LAK on r2SCAN geometries gives an In atom (bonded to 5 O; 3.73 Å from the defect) at interstitial H (charge -1; as H on metal; nearest metals Zn at 1.8 Å, In at 1.9 Å, Zn at 2.4 Å, In at 3.3 Å and Zn at 3.4 Å) in amorphous In-Ga-Zn oxide (In:Ga:Zn = 2:1:2) (remark: such values missed their lab check, which had only other elements; a learned potential made the glass; usually not the lowest form at this charge) a ¹¹⁵In quadrupole coupling C_Q (eQV_zz/h) of 161 MHz.
LAK on r2SCAN geometries gives an In atom (neighbours O at 2.04, 2.09, 2.09 and 2.52 Å; H at 1.75 Å; nearest metal Zn at 3.05 Å; 1.75 Å from the defect) at an O vacancy holding two H (charge 0; as two H on metals; the missing O was bonded to 1 In, 1 Ga and 1 Zn; nearest metals Ga at 2.0 Å, Zn at 2.2 Å, In at 2.2 Å, Ga at 3.0 Å and Zn at 3.7 Å) in underdense amorphous InGaZnO<sub>4</sub> of density 4.75 g/cm³ (remark: such values missed their lab check, which had only other elements; a learned potential made the glass) a ¹¹⁵In quadrupole coupling C_Q (eQV_zz/h) of -283 MHz and an EFG asymmetry parameter η of 0.59.
r²SCAN gives an In atom (neighbours O at 2.09, 2.17, 2.21, 2.31 and 2.32 Å; H at 1.86 Å; nearest metal Ga at 2.91 Å; 1.86 Å from the defect) at interstitial H (charge -1; as H on metal; nearest metals In at 1.9 Å, In at 2.0 Å, Zn at 2.8 Å, In at 2.9 Å and Ga at 3.2 Å) in amorphous In-Ga-Zn-O (In:Ga:Zn = 1:4:1) (remark: such values missed their lab check, which had only other elements; a learned potential made the glass; usually not the lowest form at this charge; the sign means little, as η is near 1) a ¹¹⁵In quadrupole coupling C_Q (eQV_zz/h) of -206 MHz and an EFG asymmetry parameter η of 0.91.
r²SCAN gives an In atom (neighbours O at 2.18, 2.18, 2.19, 2.19 and 2.20 Å; H at 1.89 Å; nearest metal Ga at 2.97 Å; 1.89 Å from the defect) at an O vacancy holding two H (charge 0; as two H on metals; the missing O was bonded to 3 In; nearest metals In at 1.9 Å, In at 2.2 Å, In at 2.3 Å, Zn at 2.9 Å and Zn at 3.2 Å) in amorphous In-Ga-Zn-O (In:Ga:Zn = 4:2:3) (remark: such values missed their lab check, which had only other elements; a learned potential made the glass; the sign means little, as η is near 1) a ¹¹⁵In quadrupole coupling C_Q (eQV_zz/h) of 76 MHz and an EFG asymmetry parameter η of 0.89.
LAK on r2SCAN geometries predicts that an In atom (bonded to 5 O; to 6 O without the defect; 3.69 Å from the defect) at interstitial H (charge -1; as a hydroxyl; nearest metals Zn at 2.5 Å, Zn at 2.6 Å, Ga at 2.9 Å, In at 3.4 Å and Ga at 3.5 Å) in amorphous In-Ga-Zn-O (In:Ga:Zn = 1:1:2) (remark: such values missed their lab check, which had only other elements; a learned potential made the glass; metals trap two of the electrons, and in HSE06 such forms are almost never as stable as charge +1) has a ¹¹⁵In quadrupole coupling C_Q (eQV_zz/h) of -136 MHz.
r²SCAN gives an In atom (bonded to 6 O at 2.10 to 2.59 Å) in amorphous In2O3 (defect-free, quenched sample 3) (remark: such values missed their lab check, which had only other elements; a learned potential made the glass) a ¹¹⁵In quadrupole coupling C_Q (eQV_zz/h) of -259 MHz and an EFG asymmetry parameter η of 0.67.
r²SCAN predicts that an In atom (with a share of the trapped electrons; neighbours O at 2.18, 2.18, 2.25, 2.38 and 2.52 Å; nearest metal Zn at 3.23 Å; 5.09 Å from the defect) at interstitial H (charge -1; as a hydroxyl; nearest metals Ga at 2.5 Å, In at 2.8 Å, Zn at 2.8 Å, Zn at 3.2 Å and Ga at 3.3 Å) in amorphous In-Ga-Zn-O (In:Ga:Zn = 3:1:2) (remark: such values missed their lab check, which had only other elements; a learned potential made the glass; it may ionize in a larger cell; metals trap two of the electrons, and in HSE06 such forms are almost never as stable as charge +1; the sign means little, as η is near 1) has a ¹¹⁵In quadrupole coupling C_Q (eQV_zz/h) of -157 MHz and an EFG asymmetry parameter η of 0.90.
LAK on r2SCAN geometries gives an In atom (bonded to 6 O; 3.60 Å from the defect) at interstitial H (charge -1; as a hydroxyl; nearest metals In at 2.6 Å, In at 2.8 Å, In at 2.8 Å, In at 2.9 Å and Ga at 3.0 Å) in amorphous indium-gallium oxide (3:1 In:Ga) (remark: such values missed their lab check, which had only other elements; a learned potential made the glass; the structure isn't a minimum in HSE06; it may ionize in a larger cell; metals trap two of the electrons, and in HSE06 such forms are almost never as stable as charge +1; includes a lasting rearrangement of the glass) a ¹¹⁵In quadrupole coupling C_Q (eQV_zz/h) of -183 MHz.
LAK on r2SCAN geometries gives an In atom (bonded to 5 O; 3.78 Å from the defect) at an O vacancy (charge 0; the missing O was bonded to 4 Zn; nearest metals Zn at 1.7 Å, Zn at 1.9 Å, Zn at 2.1 Å, Zn at 2.8 Å and Zn at 2.9 Å) in amorphous In-Zn oxide (In:Zn = 1:5) (remark: such values missed their lab check, which had only other elements; a learned potential made the glass; it may ionize in a larger cell) a ¹¹⁵In quadrupole coupling C_Q (eQV_zz/h) of -142 MHz.
HSE06 on r2SCAN geometries predicts that an In atom (bonded to 6 O; 2.60 Å from the defect) at interstitial H (charge +1; as a hydroxyl; nearest metals In at 2.3 Å, In at 2.5 Å, In at 2.6 Å, Ga at 2.6 Å and In at 3.2 Å) in amorphous In-Ga-Zn oxide (In:Ga:Zn = 5:1:3) (remark: such values missed their lab check, which had only other elements; a learned potential made the glass; the sign means little, as η is near 1) has a ¹¹⁵In quadrupole coupling C_Q (eQV_zz/h) of 112 MHz.
LAK on r2SCAN geometries predicts that an In atom (bonded to 6 O; 3.54 Å from the defect) at an O vacancy holding one H (charge -1; as H on metal; the missing O was bonded to 3 In and 1 Ga; nearest metals In at 2.0 Å, Ga at 2.1 Å, In at 2.2 Å, In at 2.4 Å and Ga at 3.2 Å) in amorphous indium-gallium oxide (1:1 In:Ga) (remark: such values missed their lab check, which had only other elements; a learned potential made the glass; it may ionize in a larger cell; metals trap two of the electrons, and in HSE06 such forms are almost never as stable as charge +1) has a ¹¹⁵In quadrupole coupling C_Q (eQV_zz/h) of 173 MHz.
r²SCAN gives an In atom (bonded to 5 O at 2.06 to 2.18 Å) in amorphous In-Ga-Zn oxide (In:Ga:Zn = 3:1:1) (defect-free, quenched sample 1) (remark: such values missed their lab check, which had only other elements; a learned potential made the glass) a ¹¹⁵In quadrupole coupling C_Q (eQV_zz/h) of -211 MHz and an EFG asymmetry parameter η of 0.62.
HSE06 on r2SCAN geometries predicts that an In atom (bonded to 5 O; 2.14 Å from the defect) at an O vacancy (charge +2; the missing O was bonded to 3 In; nearest metals In at 1.9 Å, In at 2.1 Å, In at 2.6 Å, Zn at 2.9 Å and Zn at 3.3 Å) in amorphous In-Zn oxide (In:Zn = 1:1) (remark: such values missed their lab check, which had only other elements; a learned potential made the glass) has a ¹¹⁵In quadrupole coupling C_Q (eQV_zz/h) of -174 MHz.
LAK on r2SCAN geometries predicts that an In atom (bonded to 6 O; to 5 O without the defect; 3.85 Å from the defect) at an O vacancy holding one H (charge +1; as H on metal; the missing O was bonded to 1 In and 3 Zn; nearest metals Zn at 1.9 Å, Zn at 2.0 Å, In at 2.3 Å, Zn at 2.4 Å and Zn at 3.1 Å) in amorphous indium-zinc oxide (1:3 In:Zn) (remark: such values missed their lab check, which had only other elements; a learned potential made the glass) has a ¹¹⁵In quadrupole coupling C_Q (eQV_zz/h) of 265 MHz.
HSE06 on r2SCAN geometries predicts that an In atom (bonded to 4 O and 1 H; to 4 O without the defect; 2.28 Å from the defect) at interstitial H (charge -1; as H on metal; nearest metals In at 1.9 Å, In at 2.3 Å, In at 2.9 Å, Ga at 3.1 Å and Ga at 3.4 Å) in amorphous In-Ga-Zn-O (In:Ga:Zn = 10:1:1) (remark: such values missed their lab check, which had only other elements; a learned potential made the glass; usually not the lowest form at this charge) has a ¹¹⁵In quadrupole coupling C_Q (eQV_zz/h) of -166 MHz.
LAK on r2SCAN geometries gives an In atom (with a share of the trapped electrons; neighbours O at 2.10, 2.15, 2.15 and 2.18 Å; nearest metal In at 2.91 Å; 1.9 Å from the defect) at an O vacancy (charge 0; the missing O was bonded to 4 In; nearest metals In at 1.9 Å, In at 2.2 Å, In at 2.6 Å, In at 2.7 Å and Zn at 3.2 Å) in amorphous In-Ga-Zn-O (In:Ga:Zn = 2:1:1) (remark: such values missed their lab check, which had only other elements; a learned potential made the glass) a ¹¹⁵In quadrupole coupling C_Q (eQV_zz/h) of -204 MHz and an EFG asymmetry parameter η of 0.29.
HSE06 on r2SCAN geometries gives an In atom (bonded to 6 O at 2.13 to 2.34 Å) in amorphous In-Zn oxide (In:Zn = 1:2) (defect-free, quenched sample 1) (remark: such values missed their lab check, which had only other elements; a learned potential made the glass) a ¹¹⁵In quadrupole coupling C_Q (eQV_zz/h) of -83 MHz.
r2SCAN with semicore states gives an In atom (bonded to 6 O at 2.03 to 2.33 Å) in amorphous In-Ga-Zn oxide (In:Ga:Zn = 1:1:4) (defect-free, quenched sample 3) (remark: such values missed their lab check, which had only other elements; a learned potential made the glass) a ¹¹⁵In quadrupole coupling C_Q (eQV_zz/h) of -315 MHz.
LAK on r2SCAN geometries gives an In atom (bonded to 6 O; 3.49 Å from the defect) at interstitial H (charge -1; as H on metal; nearest metals In at 1.9 Å, In at 2.0 Å, Ga at 2.8 Å, Ga at 3.0 Å and In at 3.5 Å) in amorphous In-Ga-Zn-O (In:Ga:Zn = 3:2:1) (remark: such values missed their lab check, which had only other elements; a learned potential made the glass; the structure isn't a minimum in HSE06; usually not the lowest form at this charge) a ¹¹⁵In quadrupole coupling C_Q (eQV_zz/h) of 133 MHz.
LAK on r2SCAN geometries predicts that an In atom (bonded to 5 O; 2.49 Å from the defect) at interstitial H (charge -1; as H on metal; nearest metals In at 1.9 Å, Zn at 1.9 Å, Zn at 2.4 Å, In at 2.5 Å and Ga at 3.2 Å) in amorphous In-Ga-Zn oxide (In:Ga:Zn = 5:1:6) (remark: such values missed their lab check, which had only other elements; a learned potential made the glass; usually not the lowest form at this charge) has a ¹¹⁵In quadrupole coupling C_Q (eQV_zz/h) of 119 MHz.
LAK on r2SCAN geometries predicts that an In atom (bonded to 6 O; 3.85 Å from the defect) at an O vacancy (charge 0; the missing O was bonded to 1 In, 2 Ga and 1 Zn; nearest metals In at 1.4 Å, Ga at 1.8 Å, Zn at 2.5 Å, Ga at 2.5 Å and Ga at 3.5 Å) in amorphous In-Ga-Zn-O (In:Ga:Zn = 1:2:1) (remark: such values missed their lab check, which had only other elements; a learned potential made the glass) has a ¹¹⁵In quadrupole coupling C_Q (eQV_zz/h) of 81 MHz.
HSE06 on r2SCAN geometries gives an In atom (bonded to 5 O; to 6 O without the defect; 3.14 Å from the defect) at interstitial H (charge -1; as a hydroxyl; nearest metals In at 2.4 Å, In at 2.6 Å, In at 2.6 Å, In at 2.9 Å and In at 3.0 Å) in amorphous indium-zinc oxide (5:1 In:Zn) (remark: such values missed their lab check, which had only other elements; a learned potential made the glass; it may ionize in a larger cell; metals trap two of the electrons, and in HSE06 such forms are almost never as stable as charge +1; includes a lasting rearrangement of the glass) a ¹¹⁵In quadrupole coupling C_Q (eQV_zz/h) of 317 MHz.
LAK on r2SCAN geometries gives an In atom (bonded to 5 O; 2.96 Å from the defect) at an O vacancy holding two H (charge 0; as two H on metals; the missing O was bonded to 2 In, 1 Ga and 1 Zn; nearest metals Ga at 2.0 Å, In at 2.4 Å, Zn at 2.4 Å, In at 2.5 Å and In at 3.2 Å) in amorphous In-Ga-Zn oxide (In:Ga:Zn = 4:1:1) (remark: such values missed their lab check, which had only other elements; a learned potential made the glass) a ¹¹⁵In quadrupole coupling C_Q (eQV_zz/h) of 64 MHz.
HSE06 on r2SCAN geometries gives an In atom (bonded to 6 O; 2.45 Å from the defect) at interstitial H (charge +1; as a hydroxyl; nearest metals Ga at 2.4 Å, In at 2.4 Å, Zn at 2.5 Å, Ga at 2.6 Å and Ga at 2.9 Å) in amorphous In-Ga-Zn-O (In:Ga:Zn = 2:3:1) (remark: such values missed their lab check, which had only other elements; a learned potential made the glass) a ¹¹⁵In quadrupole coupling C_Q (eQV_zz/h) of -186 MHz.